Computed values

Crystal	Theory	Remark	Shortest tungsten-tungsten bond from adsorbate to surface [angstrom]	Closest C(ads)–W(surf) contact [angstrom]	Closest H(ads)–W(surf) contact [angstrom]	Closest O(ads)–W(surf) contact [angstrom]	Intra-adsorbate W–C bond length [angstrom]	Intra-adsorbate W–H bond length [angstrom]
adsorbed WO2(C2H4)Cl on W(110)	rev-vdW-DF2	some starts fell apart, so it may be short-lived	2.48	2.24	2.10	2.09	2.29	2.00